First-principles data

Calculations on a neutral interstitial hydrogen atom (H_i) in MoSn2 in I4/mcm, No. 140 (24-atom cell, Mo-rich) with LAK (remark: doubtful: it includes the strain energy of another functional's geometry) yield a formation enthalpy of 0.60 eV.
With BEEF-vdW, we obtain for Sr5BiAs2 in I4/mcm, No. 140 a DOS near EF (about ±0.4 eV) of 0.301 states/eV per atom.
With DFT (r2SCAN), we obtain for Cd3Hg2S2Te3 in Cm, No. 8 an average volume per atom of 31.2 A^3/atom.
With MACE-MPA-0+D3(BJ) (machine-learned potential), we obtain for Ca2MgHg3O6 in C2/m a formation enthalpy of -1.86 eV atom⁻¹.
With hybrid DFT (HSE06), we obtain for In2Al5GaSb2As6 in Fmm2, No. 42 a computed VBM–CBM gap of 1.38 eV.
Calculations on sulfur substituting for arsenic (SAs) (site 1 of 4) in CdAl4As4Se in R3m, No. 160 (1 in 16) with DFT (PBEsol) yield a ΔE_sub of 0.06 eV.
Calculations on bromine substituting for oxygen (Br_O) (2-fold site) in VMoO5 in P4/n, No. 85 (1 in 20) with DFT (PBEsol) (remark: doubtful) yield a DOS near EF (about ±0.4 eV) of 0.319 states/eV per atom and a total spin magnetic moment of the cell of 1.004 Bohr magnetons.
With hybrid DFT (HSE06), we obtain for a sheet of ZrS2I2 an ionization potential of 6.75 eV.